PBEsol on HSE06 geometries predicts that Sc on Hf's site next to Si on Hf's site in HfZrO4 (Pc) (polar orthorhombic phase, Hf and Zr in alternate (001) planes, charge 0, spin 1/2, about C1 symmetry, nucleus: O with 1 Si at 1.88 Å, 1 Hf at 2.10 Å and 1 Zr at 2.24 Å, 2.21 Å from the atom with the most spin) (remark: a lower, rearranged state exists) has a ¹⁷O isotropic hyperfine coupling constant of -39.7 MHz, an axial component of the ¹⁷O hyperfine tensor, (A∥ − A_iso)/2 of -46.2 MHz, a ¹⁷O nuclear quadrupole coupling e²Qq/h of -3.38 MHz and a spin density integrated over the atom's Voronoi cell of 0.290 electrons.

PBEsol on HSE06 geometries predicts that Ta_Zr–N_O in m-zirconium(IV) oxide (charge +1, spin 1/2, on the O site with 3 Zr at a mean 2.09 Å, about C1 symmetry, nucleus: O with 1 Ta at 1.93 Å and 2 Zr at 2.17 to 2.24 Å, 2.67 Å from the atom with the most spin) (remark: this charge is never the stable one) has a ¹⁷O isotropic hyperfine coupling constant of -11.7 MHz, an axial component of the ¹⁷O hyperfine tensor, (A∥ − A_iso)/2 of -11.8 MHz, a ¹⁷O nuclear quadrupole coupling e²Qq/h of -1.41 MHz and a spin density integrated over the atom's Voronoi cell of 0.075 electrons.

DD-PBE0 on HSE06 geometries predicts that Nb on Hf's site next to Y on Hf's site in monoclinic HfO2 (P21/c) (charge +1, spin 1/2, about C1 symmetry, nucleus: O with 1 Nb at 1.88 Å, 1 Hf at 2.20 Å and 1 Y at 2.23 Å, 2.88 Å from the atom with the most spin) has a ¹⁷O isotropic hyperfine coupling constant of -3.59 MHz, an axial component of the ¹⁷O hyperfine tensor, (A∥ − A_iso)/2 of -3.45 MHz, a ¹⁷O nuclear quadrupole coupling e²Qq/h of -0.78 MHz and a spin density integrated over the atom's Voronoi cell of 0.018 electrons.

PBEsol on HSE06 geometries gives Zn_Al–Y_Al in α-aluminum(III) oxide (R-3c) (charge 0, spin 1/2, about C1 symmetry, nucleus: O with 4 Al at 1.86 to 2.00 Å, 2.48 Å from the atom with the most spin) a ¹⁷O isotropic hyperfine coupling constant of -8.01 MHz, an axial component of the ¹⁷O hyperfine tensor, (A∥ − A_iso)/2 of -16.7 MHz and a spin density integrated over the atom's Voronoi cell of 0.102 electrons.

PBEsol on HSE06 geometries predicts that Sc_Mg–Ga_Mg in magnesium monoxide (Fm-3m) (charge -1, spin 1/2, about C2v symmetry, nucleus: O with 5 Mg at 2.04 to 2.15 Å and 1 Ga at 2.19 Å, 4.54 Å from the atom with the most spin, mean of 2 alike) (remark: not a gapped ground state in this method) has a ¹⁷O isotropic hyperfine coupling constant of -0.33 MHz, an axial component of the ¹⁷O hyperfine tensor, (A∥ − A_iso)/2 of 0.67 MHz, a ¹⁷O nuclear quadrupole coupling e²Qq/h of -0.96 MHz and a spin density integrated over the atom's Voronoi cell of -0.003 electrons.

DD-PBE0 on HSE06 geometries gives Hg on Ti's site in rutile TiO2 (P42/mnm) (charge -1, spin 1/2, about Ci symmetry, nucleus: O with 2 Ti at 1.89 to 1.90 Å and 1 Hg at 2.11 Å, 2.11 Å from the atom with the most spin, mean of 2 alike) (remark: this charge is never the stable one) a ¹⁷O isotropic hyperfine coupling constant of -36.0 MHz, an axial component of the ¹⁷O hyperfine tensor, (A∥ − A_iso)/2 of -12.4 MHz, a ¹⁷O nuclear quadrupole coupling e²Qq/h of -4.54 MHz and a spin density integrated over the atom's Voronoi cell of 0.077 electrons.

r²SCAN on HSE06 geometries gives N_O–Mg_Ga in β-gallium sesquioxide (charge +3, spin 1/2, on the O site with 3 Ga at a mean 1.91 Å and the Ga site with 6 O at a mean 2.00 Å, about C1 symmetry, nucleus: O with 1 N at 1.34 Å, 1 Ga at 1.98 Å and 1 Mg at 2.17 Å, 1.34 Å from the atom with the most spin) (remark: in a test radical the isotropic part was over 25% off the all-electron value) a ¹⁷O isotropic hyperfine coupling constant of -31.7 MHz and an axial component of the ¹⁷O hyperfine tensor, (A∥ − A_iso)/2 of -27.2 MHz.

DD-PBE0 on HSE06 geometries predicts that P on Si's site next to a vacancy of Si in HfSiO4 (I41/amd) (charge 0, spin 1/2, about C1 symmetry, nucleus: O with 1 Si at 1.63 Å and 2 Hf at 2.13 to 2.23 Å, 2.66 Å from the atom with the most spin) has a ¹⁷O isotropic hyperfine coupling constant of -6.76 MHz, an axial component of the ¹⁷O hyperfine tensor, (A∥ − A_iso)/2 of -3.18 MHz and a spin density integrated over the atom's Voronoi cell of 0.016 electrons.

PBEsol on HSE06 geometries gives the Ni_La defect in hexagonal lanthanum sesquioxide (P-3m1) (charge -1, spin 1, about C3v symmetry, nucleus: O with 1 Ni at 2.03 Å and 3 La at 2.41 to 2.48 Å, 2.03 Å from the atom with the most spin, mean of 3 alike) a ¹⁷O isotropic hyperfine coupling constant of -8.04 MHz, an axial component of the ¹⁷O hyperfine tensor, (A∥ − A_iso)/2 of -3.60 MHz, a ¹⁷O nuclear quadrupole coupling e²Qq/h of -2.89 MHz and a spin density integrated over the atom's Voronoi cell of 0.084 electrons.

PBEsol on HSE06 geometries gives Si_Ge–Ga_Ge in rutile germanium(IV) oxide (charge +1, spin 1, about Cs symmetry, nucleus: O with 2 Ge at 1.86 to 1.87 Å and 1 Ga at 1.93 Å, 2.7 Å from the atom with the most spin, mean of 2 alike) (remark: not a gapped ground state in this method) a ¹⁷O isotropic hyperfine coupling constant of -0.13 MHz, an axial component of the ¹⁷O hyperfine tensor, (A∥ − A_iso)/2 of -2.73 MHz, a ¹⁷O nuclear quadrupole coupling e²Qq/h of 6.71 MHz and a spin density integrated over the atom's Voronoi cell of 0.039 electrons.

PBEsol on HSE06 geometries predicts that Sn_Si–S_O in α-quartz silicon(IV) oxide (P3221) (charge +3, spin 1/2, about C1 symmetry, nucleus: O with 1 S at 1.55 Å and 1 Si at 1.75 Å, 1.55 Å from the atom with the most spin) has a ¹⁷O isotropic hyperfine coupling constant of -7.63 MHz, an axial component of the ¹⁷O hyperfine tensor, (A∥ − A_iso)/2 of -25.5 MHz, a ¹⁷O nuclear quadrupole coupling e²Qq/h of -7.59 MHz and a spin density integrated over the atom's Voronoi cell of 0.148 electrons.